First-principles data

When the Al vacancy in monoclinic CuAlTeSe (Cc) (under the most favorable growth conditions for the defect) is calculated with r²SCAN with HSE06 band edges (remark: further charges may be stable), the formation energy for E$_{F}$ in the middle of the band gap is 1.03 eV. We ran r²SCAN with HSE06 band edges on Cl at the Se position in orthorhombic Ag$_{2}$PSe$_{3}$ (P2$_{1}$2$_{1}$2$_{1}$) (4a (0.24, 0.2, 0.79), allowed μ$_{i}$ giving the lowest defect ΔH$_{f}$) (remark: further charges may be stable) and found that its formation energy for E$_{F}$ in the middle of the band gap is 0.82 eV. When a Se-on-Ga antisite in defect chalcopyrite ZnGa$_{2}$Se$_{4}$ (Wyckoff position 2b at (0, 0, 0.5), most favourable chemical potential limit for the defect) is calculated with r²SCAN with HSE06 band edges (remark: further charges may be stable), the formation energy for E$_{F}$ in the middle of the band gap is 1.74 eV. When Cl at the O position in leiteite ZnAs$_{2}$O$_{4}$ (Wyckoff site 4e at 0.01, 0.23, 0.81, growth conditions giving the lowest defect formation energy) is calculated with r²SCAN+rVV10 with HSE06 band edges, the formation energy for E$_{F}$ in the middle of the band gap is 1.29 eV. When O at the F position in rhombohedral SrNiF$_{6}$ (R$\bar{3}$m) (under the most favorable growth conditions for the defect) is calculated with r²SCAN with HSE06 band edges, the formation energy for E$_{F}$ in the middle of the band gap is 2.80 eV. When Si at the Al position in cubic ordered Ga$_{0.25}$Al$_{0.75}$N (P$\bar{4}$3m) (under the most favorable growth conditions for the defect) is calculated with r²SCAN with HSE06 band edges, the formation energy for E$_{F}$ in the middle of the band gap is -0.49 eV. We ran r²SCAN+rVV10 with HSE06 band edges on the H interstitial in anorpiment (As$_{2}$S$_{3}$) (P$\bar{1}$) (under the most favorable growth conditions for the defect) and found that its formation energy for E$_{F}$ in the middle of the band gap is 1.49 eV. We ran r²SCAN+rVV10 with HSE06 band edges on Sn on Sb's site in zinc-blende InSb (F-43m) (in the growth that favours it most) and found that its formation energy for E$_{F}$ in the middle of the band gap is 0.46 eV. When the Sb vacancy in cubic K$_{2}$AgSb$_{3}$O$_{9}$ (Pn$\bar{3}$) (under the most favorable growth conditions for the defect) is calculated with r²SCAN with HSE06 band edges, the formation energy for E$_{F}$ in the middle of the band gap is 7.48 eV. We ran r²SCAN with HSE06 band edges on a Hf-on-K antisite in hexagonal K$_{2}$HfH$_{6}$ (P$\bar{6}$2m) (Δμ from equilibrium with the host's decomposition products) and found that its formation energy for E$_{F}$ in the middle of the band gap is 1.95 eV. When Ni on Ag's site in AgNiSbS3 (P212121) (in the growth that favours it most) is calculated with r²SCAN with HSE06 band edges, the formation energy for E$_{F}$ in the middle of the band gap is 0.32 eV. We ran r²SCAN with HSE06 band edges on the Ba vacancy in monoclinic BaPd$_{2}$S$_{4}$ (P2$_{1}$/m) (under the most favorable growth conditions for the defect) (remark: further charges may be stable) and found that its formation energy for E$_{F}$ in the middle of the band gap is 1.51 eV. We ran r²SCAN with HSE06 band edges on the F vacancy in parascandolaite (KMgF$_{3}$) (under the most favorable growth conditions for the defect) and found that its formation energy for E$_{F}$ in the middle of the band gap is -0.86 eV. When the H vacancy in monoclinic C$_{8}$H$_{8}$O$_{2}$ (P2$_{1}$/c) (position 4e, fractional coordinates 0.39, 0.67, 0.68, with the crystal's decomposition phases as atomic reservoirs) is calculated with r²SCAN+rVV10 with HSE06 band edges, the formation energy for E$_{F}$ in the middle of the band gap is 1.78 eV. When the Si vacancy in chalcopyrite BeSiAs$_{2}$ (under the most favorable growth conditions for the defect) is calculated with r²SCAN with HSE06 band edges (remark: further charges may be stable), the formation energy for E$_{F}$ in the middle of the band gap is 2.43 eV. We ran r²SCAN+rVV10 with HSE06 band edges on Li on Mg's site in MgCdTe2 (R3m) (in the growth that favours it most) and found that its formation energy for E$_{F}$ in the middle of the band gap is 0.20 eV.